{"compound": "mercury telluride", "space_group": "Fm-3m", "system": "in the SrTe lattice", "method": "DFT-PBEsol", "mean distance to the closest neighbouring atom [Å]": 3.300, "⟨d⟩ from the Hg site to its 6 NNs [Å]": 3.300}
{"compound": "Co3Fe", "space_group": "P-6m2", "method": "DFT-PBE", "formation energy [eV/atom]": 0.04}
{"compound": "ReSSe", "space_group": "P3m1", "system": "on the lattice of WSSe", "method": "PBE+D3(BJ)", "net spin moment [Bohr magnetons per atom]": 0.03}
{"compound": "CuCs2AsBr6", "space_group": "P4/mmm", "method": "PET-OMAD-S (machine-learned potential)", "bulk modulus [GPa]": 29}
{"compound": "silicon carbide", "space_group": "P3m1", "method": "DFT-r2SCAN", "C33 [GPa]": 561.4, "C44 [GPa]": 134.8, "Poisson's ratio (Voigt–Reuss–Hill average)": 0.167, "longitudinal sound speed in the polycrystalline material [km/s]": 12.14, "transverse sound velocity vt of the polycrystalline aggregate [km/s]": 7.677, "θD^el [K]": 1143, "experiment": "SiC (3C, F-43m): Debye temperature 1200 K; SiC (phase not stated): longitudinal speed of sound 11.6 km/s, transverse speed of sound 7.3 km/s; SiC (α, P63mc): Poisson's ratio 0.16 (ceramic, 1% voids, 3.177 g/cm3)"}
{"compound": "Ruddlesden–Popper potassium tetrafluoronickelate(II)", "method": "DFT-r2SCAN", "net spin moment [Bohr magnetons per atom]": 0.29}
{"compound": "t-hafnium oxide", "method": "DFT-r2SCAN", "theoretical band gap [eV]": 5.24, "experiment": "HfO2 (phase not stated): band gap 5.65 eV (indirect)"}
{"compound": "ZrPb2GeO6", "space_group": "Pmm2", "method": "DFT (LDA)", "CBM effective mass [m_e]": 0.75}